At the PBEsol level, B2 strontium sulfide shows an electron effective mass of 0.33 m_e.

According to PBEsol, C2 Si1 Zr1 (P3m1, trigonal) ((0001) biaxial strain, ε = +0.75%) has an electron effective mass of 0.31 m_e.

At the SCAN level, InGaAlN3 (P3m1) shows an electron effective mass of 0.15 m_e.

According to TASK, Ca1 Cl6 Sb1 Tl1 (P312, trigonal) (using the CsCaSbCl6 cell parameters) (remark: doubtful) has an electron effective mass of 2.04 m_e.

According to rMGGAC, C44H34N2S6 (P-1, triclinic) (remark: doubtful: the gap is so narrow that the bands may be inverted) has an electron effective mass of 0.30 m_e.

At the AK13 level, Cd3 Hg2 Se4 Te1 (Imm2, orthorhombic) shows an electron effective mass of 0.12 m_e.

At the GLLB-SC level, a two-dimensional structure of tin disulfide shows an electron effective mass of 0.40 m_e.

At the rVV10 level, Cs1 Rh1 S2 (R3m, rhombohedral) shows an electron effective mass of 0.51 m_e.